First-principles data

crystal & symmetry & method & DOS(E$_F$) [per eV per atom] \\
\hline
Mg$_2$Pd$_5$Sb$_2$ & P4/mmm, no. 123 & DFT-r2SCAN & 0.34 \\